Calculated properties

Task: estimate the HSE result for YOCl (R-3m).
Answer: theoretical least direct gap 6.29 eV